First-principles data

r2SCAN on HSE06 geometries predicts that Ag at a substitutional site (Ag(Ge)) in α-Ge (at the measured lattice, charge -2, spin 1/2, about Cs symmetry, nucleus: Ge with 4 Ge at 2.44 to 2.45 Å, 3.99 Å from the atom with the most spin, mean of 3 alike) (remark: probably depends on the cell's size; sensitive to the k-mesh) has a spin-up minus spin-down electron count in the atom's Voronoi cell of 0.021 electrons.
r2SCAN on HSE06 geometries predicts that a substitutional Os impurity at the In site (Os(In)) in bixbyite In₂O₃ (charge +1, spin 1, on the In site with 6 O at a mean 2.18 Å, about Ci symmetry, nucleus: In with 6 O at 2.12 to 2.29 Å, 3.35 Å from the atom with the most spin, mean of 2 alike) has a spin-up minus spin-down electron count in the atom's Voronoi cell of 0.013 electrons.
r2SCAN on HSE06 geometries predicts that a C–La defect pair (C(O)–La(Hf)) in polar orthorhombic HfO₂ (Pca2₁, orthorhombic) (charge 0, spin 1/2, on the O site with 4 Hf at a mean 2.18 Å, about C1 symmetry, nucleus: C with 1 O at 1.41 Å, 3 Hf at 2.14 to 2.57 Å and 1 La at 2.58 Å, part of the defect and with the most spin) (remark: the electron may be partly the host's own) has a spin-up minus spin-down electron count in the atom's Voronoi cell of 0.593 electrons.
r2SCAN on HSE06 geometries gives a Se–Ni defect pair (Se(Si)–Niᵢ) in Si-I (charge +1, spin 1/2, about Cs symmetry, nucleus: Si with 4 Si at 2.35 to 2.36 Å, 7.89 Å from the atom with the most spin, mean of 2 alike) (remark: probably depends on the cell's size) a spin-up minus spin-down electron count in the atom's Voronoi cell of 0.011 electrons.
HSE06 gives a Sn–Cu defect pair (Sn(Si)–Cuᵢ) in low quartz (O₂Si) (charge 0, spin 1/2, about C1 symmetry, nucleus: Cu with 3 O at 1.97 to 2.05 Å, part of the defect, 3.0 Å from the atom with the most spin) (remark: this charge is never the stable one) a spin-up minus spin-down electron count in the atom's Voronoi cell of 0.011 electrons, a s-orbital spin population in the atom's PAW sphere of -0.001 electrons and a d-orbital spin population in the atom's PAW sphere of 0.012 electrons.
DD-PBE0 on HSE06 geometries gives a Fe–Mg defect pair (Fe(Ga)–Mg(Ga)) in α-GaN (charge 0, spin 2, about Cs symmetry, nucleus: Ga with 4 N at 1.91 to 1.98 Å, 3.21 Å from the atom with the most spin, mean of 2 alike) a spin-up minus spin-down electron count in the atom's Voronoi cell of 0.009 electrons.
PBEsol on HSE06 geometries predicts that a Sc–C defect pair (Sc(Si)–Cᵢ) in 4H-CSi (4H polytype, charge -2, spin 1/2, on the quasi-cubic site of Si, about Cs symmetry, nucleus: Si with 4 C at 1.73 to 1.88 Å, 1.73 Å from the atom with the most spin, mean of 2 alike) has a spin-up minus spin-down electron count in the atom's Voronoi cell of 0.025 electrons.
DD-PBE0 on HSE06 geometries gives a substitutional Ag impurity at the Hf site (Ag(Hf)) in HfO₄Zr (Pc, monoclinic) (polar orthorhombic phase, Hf and Zr in alternate (001) planes, charge -2, spin 1/2, about C1 symmetry, nucleus: Zr with 7 O at 2.05 to 2.24 Å, 3.44 Å from the atom with the most spin) a spin-up minus spin-down electron count in the atom's Voronoi cell of -0.002 electrons.
DD-PBE0 on HSE06 geometries gives a substitutional Zn impurity at the Sn site (Zn(Sn)) in rutile O₂Sn (P4₂/mnm, tetragonal) (charge +1, spin 3/2, about Cs symmetry, nucleus: Sn with 6 O at 2.03 to 2.07 Å, 4.71 Å from the atom with the most spin, mean of 2 alike) (remark: a lower, rearranged state exists) a spin-up minus spin-down electron count in the atom's Voronoi cell of -0.001 electrons.
r2SCAN on HSE06 geometries predicts that interstitial H in ZrSiO4 (I41/amd) (charge 0, spin 1/2, about C1 symmetry, nucleus: Si with 4 O at 1.60 to 1.69 Å, 3.87 Å from the atom with the most spin) (remark: this charge is never the stable one) has a spin-up minus spin-down electron count in the atom's Voronoi cell of 0.001 electrons.
DD-PBE0 on HSE06 geometries gives a N–H defect pair (N(P)–Hᵢ) in zinc-blende GaP (F4̄3m, cubic) (charge 0, spin 1/2, about C3v symmetry, nucleus: P with 4 Ga at 2.33 to 2.36 Å, 2.33 Å from the atom with the most spin, mean of 3 alike) a spin-up minus spin-down electron count in the atom's Voronoi cell of 0.050 electrons.
DD-PBE0 on HSE06 geometries predicts that a B–O defect pair (B(Si)–O(N)) in sinoite (N₂OSi₂) (charge +1, spin 1/2, about C1 symmetry, nucleus: Si with 1 O at 1.60 Å and 3 N at 1.69 to 1.82 Å, 1.82 Å from the atom with the most spin) has a spin-up minus spin-down electron count in the atom's Voronoi cell of -0.006 electrons.